DFT results

crystal, system, method, remark, "O-vacancy filling reaction energy vs. ½N2 (q_empty = 0, q_filled = -1, EF at CBM, favorable below zero) [eV]", "O-vacancy filling reaction energy vs. ½N2 (q_empty = +2, q_filled = -1, EF at CBM, favorable below zero) [eV]"
N occupying the oxygen site in underdense a-InGaZnO4 (ρ = 4.75 g cm⁻³), "threefold O site in the pristine host, with Ga at 1.83 Å and In at 2.10 and 2.21 Å", DD-PBE0, "a learned potential made the glass; not checked against measurements, and a related check on crystals missed; one site in one model", 0.16, -2.51